Compound, Symmetry, Method, Shear modulus × atomic spacing / surface energy (RPA)
tetragonal ScZr3Sb2, "I4mm, No. 107", "derived from r²SCAN, and from the RPA on the lowest face (on RPBE's orbitals, with r²SCAN's relaxation)", 9.6
delta-TaNi3, -, "derived from r²SCAN, and from the RPA on the lowest face (on RPBE's orbitals, with r²SCAN's relaxation)", 7.9